First-principles data

compound	symmetry	method	enthalpy of formation [eV atom⁻¹]
Hf3Cu4Ge2	P-62m	r2SCAN	-0.5
Pb23GeO24	No. 38	HSE06+D3	-1.1
ScTiVO4	P4322	r²SCAN+U	-3.1
CuAlP2Se6	R3	HSE06+D3	-0.4
CoIr5	No. 65	r2SCAN	0.0
TlIn7(AsF6)8	No. 148	r2SCAN	-2.3
CaCu4P2	No. 166	r2SCAN	-0.5
Ta3In	Pm-3n	r²SCAN+rVV10	0.1
Pb2OF2	No. 137	HSE06	-1.9
Cu16Ga15OsSe24S8	No. 1	r2SCAN	-0.6
MgAu5Ga	No. 123	r2SCAN	-0.3
PbSnTeSe	No. 160	HSE06+D3	-0.4